DFT results

We ran r2SCAN meta-GGA on YIn2(PO4)3 (space group Imma, no. 74) and found that its ρ_calc is 4.91 g/cm³, its formation energy with respect to competing phases is 32 meV atom⁻¹ and its E_coh is 5.52 eV/atom.